Relaxed structures from a DFT study of Se on Ge's site at the 90° Shockley partial in Ge (Fd-3m)

They can include metastable forms and reference structures, such as a clean host or a free molecule. Learned potentials proposed many of the starting structures, and made any amorphous part.

The defect in the dipole's cell (Ge575Se), relaxed in r2SCAN:
576
Lattice="19.6782 -19.7375 0.0104 21.9969 19.7375 -0.0297 0 0 16.0607" pbc="T T T"
Ge 20.506 -16.852 0.012
Ge 22.786 -16.013 0.013
Ge 15.734 -13.565 0.01
Ge 22.696 -13.554 0.011
Ge 18.052 -12.736 0.013
Ge 24.974 -12.685 0.009
Ge 11.003 -10.307 0.016
Ge 18.02 -10.27 0.011
Ge 24.949 -10.241 0.008
Ge 20.342 -9.449 0.011
Ge 20.37 -6.988 0.015
Ge 27.27 -6.98 0.004
Ge 15.728 -6.161 0.007
Ge 22.692 -6.16 0.015
Ge 29.571 -6.166 0.004
Ge 8.612 -6.145 0.01
Ge 8.528 -3.668 -0.001
Ge 15.83 -3.691 0.01
Ge 22.793 -3.703 0.021
Ge 3.832 -2.876 0.018
Ge 18.202 -2.881 0.013
Ge 25.106 -2.844 0.031
Ge 18.511 -0.428 0.021
Ge 1.133 0.418 0.024
Ge 20.842 0.416 0.014
Ge 28.149 2.753 0.016
Ge 35.523 2.817 -0.005
Ge 7.671 2.921 -0.003
Ge 21.146 2.868 0.015
Ge 14.354 3.019 0.022
Ge 30.575 3.546 0.031
Ge 23.493 3.7 0.019
Ge 37.825 3.707 -0.012
Ge 16.658 3.761 0.012
Ge 30.637 6.059 0.011
Ge 16.721 6.197 0.01
Ge 23.609 6.162 0.01
Ge 32.986 6.921 -0.013
Ge 19.026 7.005 0.005
Ge 25.951 6.972 0.016
Ge 25.982 9.441 0.003
Ge 12.161 9.461 -0.015
Ge 19.049 9.453 0.001
Ge 14.464 10.247 0.019
Ge 21.353 10.281 -0.005
Ge 28.316 10.256 0.009
Ge 14.443 12.678 0.047
Ge 21.318 12.738 -0.014
Ge 28.291 12.735 -0.006
Ge 23.622 13.565 -0.013
Ge 23.527 16.025 -0.018
Ge 18.903 16.834 -0.026
Ge 29.626 -3.703 0.051
Ge 31.942 -2.989 0.121
Ge 3.497 -0.411 0.078
Ge 25.365 -0.398 0.078
Ge 7.947 0.451 0.073
Ge 13.918 0.642 0.282
Ge 32.452 -0.641 0.627
Ge 11.599 0.651 1.312
Ge 34.773 -0.623 1.692
Ge 11.039 3.004 1.846
Ge 12.196 -6.084 1.946
Ge 12.232 -3.578 1.879
Ge 28.71 -0.399 1.948
Ge 8.715 7.075 1.939
Ge 17.047 -16.852 2.013
Ge 19.34 -16.012 2.02
Ge 19.235 -13.555 2.017
Ge 26.124 -13.52 2.001
Ge 14.5 -12.798 2.016
Ge 21.537 -12.728 2.016
Ge 14.499 -10.301 2.01
Ge 21.502 -10.271 2.015
Ge 28.377 -10.24 1.984
Ge 16.837 -9.465 2.021
Ge 30.688 -9.481 1.994
Ge 9.836 -9.44 2.025
Ge 23.805 -9.434 2.017
Ge 30.683 -7.058 1.999
Ge 16.87 -6.986 2.027
Ge 23.831 -6.983 2.019
Ge 9.844 -6.929 2.013
Ge 19.214 -6.172 2.026
Ge 26.139 -6.161 2.011
Ge 5.037 -3.688 2.031
Ge 19.317 -3.706 2.035
Ge 26.229 -3.709 2.014
Ge 35.226 -3.009 1.988
Ge 21.66 -2.873 2.03
Ge 7.357 -2.825 2.044
Ge 14.675 -2.817 1.995
Ge 24.209 0.428 2.042
Ge 39.376 0.422 1.968
Ge 4.264 2.89 2.014
Ge 17.715 2.875 2.024
Ge 24.632 2.866 2.029
Ge 34.163 3.525 1.989
Ge 20.036 3.703 2.025
Ge 27.027 3.661 2.019
Ge 6.508 3.774 1.982
Ge 13.269 3.898 2.003
Ge 34.155 6.047 1.988
Ge 27.115 6.137 2.025
Ge 20.145 6.161 2.015
Ge 13.299 6.303 2.013
Ge 29.483 6.913 2.035
Ge 15.61 7.029 2.018
Ge 22.465 6.994 2.015
Ge 29.507 9.419 2.014
Ge 15.616 9.455 2.022
Ge 22.501 9.456 2.007
Ge 17.907 10.278 2.007
Ge 24.822 10.28 2.007
Ge 17.871 12.722 1.998
Ge 24.797 12.747 1.999
Ge 20.158 13.554 1.995
Ge 27.117 13.58 2.001
Ge 20.059 16.005 1.981
Ge 22.336 16.848 1.986
Ge 22.022 19.311 1.992
Ge 32.977 -6.283 2.085
Ge 32.967 -3.861 2.135
Ge 28.526 -2.866 2.052
Ge 15.17 -0.385 2.093
Ge 21.879 -0.415 2.058
Ge 4.67 0.438 2.086
Ge 17.484 0.419 2.054
Ge 31.698 2.751 2.095
Ge 7.084 -0.353 2.198
Ge 31.038 0.353 2.349
Ge 11.738 -0.355 3.615
Ge 35.777 0.355 3.785
Ge 11.13 -2.764 3.914
Ge 38.187 -0.437 3.913
Ge 9.883 3.859 3.866
Ge 9.871 6.282 3.924
Ge 20.513 -16.848 4.027
Ge 22.791 -16.007 4.031
Ge 15.727 -13.583 4.017
Ge 22.69 -13.556 4.024
Ge 18.047 -12.749 4.022
Ge 24.977 -12.724 4.019
Ge 11.004 -10.307 4.027
Ge 18.02 -10.283 4.023
Ge 24.938 -10.281 4.019
Ge 20.342 -9.459 4.023
Ge 27.23 -9.461 4.001
Ge 13.332 -9.431 4.009
Ge 20.374 -6.997 4.026
Ge 27.233 -7.035 4.013
Ge 13.348 -6.926 3.989
Ge 29.541 -6.299 4.005
Ge 22.694 -6.163 4.025
Ge 8.683 -6.056 4.031
Ge 15.709 -6.132 4.033
Ge 29.567 -3.895 4.008
Ge 36.34 -3.769 4.021
Ge 15.782 -3.651 4.045
Ge 22.796 -3.707 4.027
Ge 8.671 -3.533 4.025
Ge 3.804 -2.886 4.028
Ge 18.173 -2.865 4.045
Ge 25.116 -2.877 4.02
Ge 3.476 -0.422 4.033
Ge 25.329 -0.418 4.024
Ge 1.15 0.427 4.003
Ge 27.649 0.382 3.976
Ge 35.488 2.823 3.965
Ge 14.291 2.908 3.989
Ge 21.15 2.873 4.037
Ge 7.618 3.02 4.017
Ge 16.605 3.704 4.027
Ge 23.497 3.712 4.029
Ge 37.809 3.686 3.981
Ge 16.701 6.156 4.022
Ge 23.614 6.176 4.026
Ge 32.994 6.92 4.007
Ge 19.009 6.98 4.02
Ge 25.957 6.996 4.021
Ge 12.158 7.077 4.013
Ge 19.04 9.432 4.01
Ge 12.152 9.497 4.014
Ge 25.998 9.47 4.017
Ge 14.47 10.241 4.033
Ge 21.343 10.268 4.015
Ge 28.34 10.295 4.012
Ge 21.311 12.726 4.004
Ge 28.339 12.791 4.004
Ge 16.723 13.525 4.011
Ge 23.613 13.552 4.005
Ge 23.51 16.01 3.993
Ge 18.908 16.848 3.984
Ge 31.8 -3.006 4.146
Ge 18.458 -0.41 4.123
Ge 14.031 0.445 4.075
Ge 20.811 0.422 4.088
Ge 28.148 2.813 4.053
Ge 30.599 3.567 4.135
Ge 30.64 6.073 4.075
Ge 14.456 12.661 4.057
Ge 8.048 0.632 4.302
Ge 31.23 -0.651 4.651
Ge 10.357 0.643 5.347
Ge 28.93 -0.642 5.757
Ge 34.917 -0.448 5.905
Ge 39.354 0.412 5.926
Ge 10.918 2.986 5.875
Ge 17.019 -16.863 6.023
Ge 19.321 -16.026 6.032
Ge 19.224 -13.566 6.033
Ge 26.121 -13.507 6.042
Ge 14.553 -12.741 6.025
Ge 21.528 -12.74 6.034
Ge 14.527 -10.263 6.014
Ge 21.492 -10.282 6.034
Ge 28.385 -10.255 6.002
Ge 23.796 -9.454 6.027
Ge 30.685 -9.46 6.032
Ge 9.836 -9.445 6.036
Ge 16.86 -9.446 6.028
Ge 16.89 -6.977 6.028
Ge 23.817 -7.006 6.031
Ge 30.684 -7.04 6.032
Ge 9.842 -6.939 6.035
Ge 19.232 -6.166 6.033
Ge 26.122 -6.199 6.022
Ge 12.19 -6.092 6.013
Ge 26.186 -3.762 6.025
Ge 5.018 -3.71 6.027
Ge 19.34 -3.704 6.037
Ge 12.218 -3.589 5.991
Ge 28.491 -3.019 5.998
Ge 21.687 -2.87 6.038
Ge 35.177 -2.919 6.002
Ge 7.318 -2.821 6.02
Ge 4.268 2.902 6.028
Ge 17.698 2.871 6.044
Ge 24.629 2.878 6.04
Ge 13.228 3.746 6.003
Ge 20.029 3.7 6.041
Ge 27.002 3.69 6.039
Ge 34.315 3.663 6.012
Ge 6.517 3.796 6.045
Ge 34.231 6.14 6.008
Ge 13.264 6.192 6.007
Ge 20.14 6.161 6.033
Ge 27.106 6.159 6.033
Ge 15.576 6.98 6.026
Ge 22.463 6.988 6.033
Ge 29.462 6.963 6.047
Ge 8.73 7.05 5.959
Ge 15.601 9.415 6.031
Ge 22.499 9.45 6.024
Ge 29.496 9.451 6.028
Ge 17.898 10.245 6.016
Ge 24.82 10.27 6.026
Ge 17.876 12.688 6.002
Ge 24.79 12.736 6.015
Ge 20.154 13.556 6.006
Ge 27.109 13.561 6.011
Ge 20.069 16.014 5.994
Ge 22.348 16.853 6
Ge 22.041 19.32 5.973
Ge 32.985 -6.272 6.065
Ge 32.961 -3.851 6.099
Ge 14.628 -2.815 6.078
Ge 6.802 -0.383 6.129
Ge 21.973 -0.417 6.061
Ge 4.499 0.434 6.066
Ge 17.298 0.429 6.128
Ge 24.309 0.425 6.055
Ge 31.992 2.797 6.113
Ge 14.877 -0.346 6.223
Ge 32.633 0.381 6.336
Ge 10.225 -0.387 7.625
Ge 10.849 -2.801 7.92
Ge 27.952 0.348 7.856
Ge 36.045 0.379 7.897
Ge 9.885 3.845 7.916
Ge 20.503 -16.853 8.043
Ge 22.784 -16.015 8.044
Ge 15.737 -13.563 8.039
Ge 22.694 -13.557 8.042
Ge 18.055 -12.734 8.043
Ge 24.973 -12.69 8.04
Ge 11.008 -10.296 8.045
Ge 18.023 -10.267 8.042
Ge 24.947 -10.247 8.037
Ge 13.346 -9.454 8.025
Ge 20.345 -9.447 8.042
Ge 27.249 -9.431 8.011
Ge 13.378 -6.965 8.004
Ge 20.376 -6.984 8.046
Ge 27.272 -6.992 8.026
Ge 15.732 -6.158 8.038
Ge 22.701 -6.159 8.041
Ge 29.581 -6.199 8.038
Ge 8.611 -6.144 8.04
Ge 29.624 -3.758 8.032
Ge 36.344 -3.799 7.977
Ge 8.527 -3.667 8.03
Ge 15.833 -3.688 8.042
Ge 22.809 -3.697 8.048
Ge 3.831 -2.875 8.049
Ge 18.207 -2.877 8.046
Ge 25.143 -2.871 8.034
Ge 25.525 -0.427 7.993
Ge 38.348 -0.435 7.969
Ge 28.212 2.814 7.999
Ge 35.531 2.818 8.017
Ge 7.669 2.92 8.028
Ge 30.625 3.592 8.048
Ge 37.83 3.708 8.017
Ge 16.652 3.766 8.044
Ge 30.651 6.092 8.035
Ge 16.717 6.2 8.042
Ge 23.609 6.162 8.044
Ge 9.862 6.268 7.97
Ge 33.001 6.936 8.014
Ge 12.161 7.038 8.011
Ge 19.022 7.009 8.037
Ge 25.954 6.965 8.05
Ge 25.983 9.438 8.039
Ge 12.16 9.459 8.013
Ge 19.047 9.456 8.032
Ge 14.468 10.232 8.036
Ge 21.35 10.285 8.028
Ge 28.316 10.257 8.041
Ge 14.451 12.656 8.048
Ge 21.317 12.741 8.018
Ge 28.29 12.737 8.026
Ge 16.729 13.503 7.999
Ge 23.621 13.569 8.021
Ge 23.525 16.028 8.014
Ge 18.91 16.835 7.996
Ge 31.937 -3.004 8.14
Ge 3.495 -0.411 8.11
Ge 18.526 -0.425 8.063
Ge 1.129 0.417 8.056
Ge 20.87 0.417 8.058
Ge 7.946 0.451 8.104
Ge 21.152 2.87 8.05
Ge 14.349 3.021 8.054
Ge 23.5 3.7 8.051
Ge 13.906 0.644 8.317
Ge 32.515 -0.654 8.587
Ge 11.592 0.653 9.346
Ge 34.793 -0.642 9.716
Ge 12.231 -3.577 9.909
Ge 11.035 3.006 9.879
Ge 17.046 -16.853 10.046
Ge 19.235 -13.554 10.048
Ge 26.123 -13.522 10.033
Ge 14.509 -12.791 10.046
Ge 21.538 -12.727 10.047
Ge 14.504 -10.295 10.041
Ge 21.505 -10.269 10.046
Ge 28.376 -10.241 10.017
Ge 30.691 -9.495 10.032
Ge 23.809 -9.432 10.047
Ge 30.692 -7.077 10.029
Ge 23.839 -6.979 10.048
Ge 9.843 -6.928 10.043
Ge 26.152 -6.162 10.036
Ge 12.197 -6.083 9.976
Ge 26.25 -3.708 10.04
Ge 35.257 -3.024 10.004
Ge 28.569 -2.91 10.045
Ge 14.675 -2.815 10.025
Ge 28.866 -0.456 9.971
Ge 24.391 0.408 10.032
Ge 39.369 0.42 10.003
Ge 4.263 2.89 10.045
Ge 24.662 2.862 10.05
Ge 34.189 3.54 10.016
Ge 27.063 3.622 10.049
Ge 6.507 3.773 10.013
Ge 13.265 3.901 10.035
Ge 27.134 6.114 10.05
Ge 34.165 6.059 10.017
Ge 20.143 6.164 10.045
Ge 13.296 6.306 10.045
Ge 15.607 7.033 10.049
Ge 22.464 6.994 10.046
Ge 8.714 7.073 9.973
Ge 29.508 9.422 10.045
Ge 22.499 9.457 10.038
Ge 17.905 10.28 10.037
Ge 24.821 10.279 10.039
Ge 17.869 12.723 10.026
Ge 24.796 12.747 10.031
Ge 20.155 13.557 10.026
Ge 27.116 13.579 10.033
Ge 20.056 16.007 10.011
Ge 22.333 16.85 10.018
Ge 22.018 19.312 10.026
Ge 19.34 -16.012 10.052
Ge 16.843 -9.46 10.052
Ge 9.839 -9.44 10.056
Ge 16.878 -6.98 10.058
Ge 32.996 -6.333 10.089
Ge 19.224 -6.166 10.056
Ge 33.021 -3.928 10.099
Ge 5.034 -3.688 10.063
Ge 19.331 -3.698 10.064
Ge 21.683 -2.87 10.055
Ge 7.355 -2.825 10.075
Ge 15.168 -0.383 10.121
Ge 21.994 -0.417 10.063
Ge 4.668 0.438 10.118
Ge 17.482 0.424 10.082
Ge 31.732 2.788 10.113
Ge 17.713 2.88 10.055
Ge 20.035 3.707 10.054
Ge 29.494 6.915 10.067
Ge 15.613 9.458 10.051
Ge 7.082 -0.353 10.229
Ge 31.17 0.372 10.293
Ge 11.734 -0.356 11.646
Ge 35.759 0.346 11.826
Ge 11.128 -2.766 11.945
Ge 9.882 3.86 11.898
Ge 15.726 -13.585 12.049
Ge 27.234 -9.45 12.035
Ge 13.334 -9.43 12.04
Ge 27.241 -7.018 12.048
Ge 13.35 -6.924 12.019
Ge 29.556 -6.3 12.04
Ge 29.639 -3.886 12.002
Ge 25.129 -2.886 12.043
Ge 38.176 -0.438 11.951
Ge 1.148 0.428 12.036
Ge 27.735 0.38 11.957
Ge 35.485 2.818 12.003
Ge 14.289 2.909 12.018
Ge 7.618 3.02 12.048
Ge 37.807 3.683 12.015
Ge 23.619 6.165 12.048
Ge 9.87 6.283 11.956
Ge 33.001 6.922 12.039
Ge 25.966 6.974 12.048
Ge 12.158 7.075 12.049
Ge 19.037 9.434 12.041
Ge 26.002 9.455 12.04
Ge 21.34 10.27 12.045
Ge 28.34 10.29 12.045
Ge 21.307 12.727 12.035
Ge 28.338 12.788 12.035
Ge 16.725 13.52 12.044
Ge 23.61 13.554 12.035
Ge 23.505 16.012 12.025
Ge 18.908 16.849 12.017
Ge 20.514 -16.847 12.059
Ge 22.792 -16.004 12.062
Ge 22.692 -13.553 12.056
Ge 18.048 -12.749 12.054
Ge 24.979 -12.719 12.051
Ge 11.007 -10.305 12.058
Ge 18.023 -10.282 12.054
Ge 24.943 -10.273 12.051
Ge 20.346 -9.456 12.054
Ge 20.38 -6.995 12.057
Ge 22.702 -6.161 12.055
Ge 8.682 -6.058 12.062
Ge 15.712 -6.13 12.062
Ge 36.344 -3.776 12.055
Ge 22.8 -3.705 12.061
Ge 15.786 -3.648 12.071
Ge 8.669 -3.535 12.055
Ge 31.913 -3.098 12.113
Ge 3.801 -2.886 12.06
Ge 18.18 -2.863 12.07
Ge 3.475 -0.421 12.065
Ge 18.49 -0.409 12.128
Ge 25.394 -0.441 12.106
Ge 14.028 0.446 12.101
Ge 20.861 0.418 12.084
Ge 28.194 2.824 12.121
Ge 21.16 2.872 12.058
Ge 16.602 3.71 12.057
Ge 23.51 3.698 12.053
Ge 30.649 6.078 12.108
Ge 16.698 6.162 12.054
Ge 19.007 6.983 12.05
Ge 12.154 9.494 12.053
Ge 14.471 10.238 12.068
Ge 14.458 12.658 12.09
Ge 30.633 3.572 12.168
Ge 8.049 0.631 12.332
Ge 31.442 -0.74 12.473
Ge 10.356 0.643 13.379
Se 29.212 -0.613 13.724
Ge 10.919 2.985 13.905
Ge 14.523 -10.268 14.045
Ge 28.385 -10.251 14.035
Ge 12.19 -6.093 14.043
Ge 12.219 -3.589 14.019
Ge 28.564 -3.036 14.006
Ge 35.19 -2.919 14.041
Ge 34.895 -0.452 13.955
Ge 39.349 0.411 13.961
Ge 13.229 3.744 14.034
Ge 34.223 6.128 14.043
Ge 13.266 6.19 14.04
Ge 8.731 7.053 13.991
Ge 22.499 9.445 14.049
Ge 17.898 10.246 14.05
Ge 24.822 10.264 14.049
Ge 17.873 12.689 14.039
Ge 24.79 12.731 14.039
Ge 20.152 13.556 14.039
Ge 27.108 13.559 14.041
Ge 20.063 16.014 14.03
Ge 22.343 16.854 14.033
Ge 22.038 19.32 14.007
Ge 17.019 -16.862 14.057
Ge 19.322 -16.024 14.064
Ge 19.227 -13.562 14.065
Ge 26.122 -13.505 14.073
Ge 14.547 -12.749 14.057
Ge 21.533 -12.732 14.065
Ge 21.501 -10.271 14.065
Ge 30.685 -9.455 14.068
Ge 9.836 -9.448 14.068
Ge 16.857 -9.449 14.059
Ge 23.808 -9.434 14.058
Ge 16.888 -6.979 14.057
Ge 23.834 -6.978 14.066
Ge 30.686 -7.032 14.074
Ge 9.842 -6.941 14.066
Ge 32.992 -6.28 14.107
Ge 19.23 -6.167 14.062
Ge 26.151 -6.153 14.061
Ge 32.982 -3.863 14.148
Ge 5.017 -3.711 14.056
Ge 19.337 -3.706 14.064
Ge 26.198 -3.69 14.073
Ge 21.683 -2.871 14.069
Ge 7.317 -2.822 14.051
Ge 14.63 -2.815 14.105
Ge 21.969 -0.418 14.079
Ge 4.501 0.435 14.096
Ge 17.311 0.428 14.139
Ge 24.299 0.421 14.109
Ge 4.269 2.903 14.059
Ge 17.701 2.871 14.067
Ge 24.629 2.871 14.07
Ge 34.301 3.648 14.05
Ge 20.032 3.696 14.063
Ge 27.005 3.676 14.102
Ge 6.518 3.797 14.076
Ge 27.108 6.147 14.066
Ge 20.142 6.158 14.058
Ge 15.575 6.986 14.062
Ge 22.467 6.983 14.057
Ge 29.463 6.953 14.084
Ge 15.598 9.424 14.072
Ge 29.497 9.444 14.06
Ge 6.803 -0.383 14.16
Ge 14.886 -0.346 14.241
Ge 31.974 2.772 14.159
Ge 32.587 0.345 14.378
Ge 10.226 -0.388 15.656
Ge 27.718 0.301 15.905
Ge 36.036 0.382 15.933
Ge 9.887 3.845 15.946
Ge 27.25 -9.422 16.041
Ge 13.374 -6.97 16.034
Ge 36.332 -3.796 16.028
Ge 10.851 -2.802 15.95
Ge 38.34 -0.437 16.003
Ge 9.864 6.268 15.999
Ge 12.163 7.04 16.042
Ge 16.726 13.506 16.037
Ge 13.34 -9.46 16.055
